Calculated properties

wurtzite GaN in P63mc, C on Ga's site next to C on Ga's site
functional: HSE06
trap level Et − Ev (3+/2+): 0.21 eV
trap depth Ec − Et (3+/2+): 2.98 eV
trap level Et − Ev (2+/+): 2.50 eV
trap depth Ec − Et (2+/+): 0.70 eV
trap level Et − Ev (+/0): 2.62 eV
donor ionization energy (+/0): 0.58 eV

Rb2NaAl6F21 in C2, O on F's site, site 4c at 0.03 0.65 0.29
functional: r2SCAN with HSE06 band edges
remark: By its imaginary polar vibration the perfect crystal would distort at 0 K, and these numbers are for the undistorted form
trap level Et − Ev (+/0): 1.46 eV
donor ionization energy (+/0): 8.10 eV
acceptor ionization energy (0/-): 4.33 eV
trap depth Ec − Et (0/-): 5.23 eV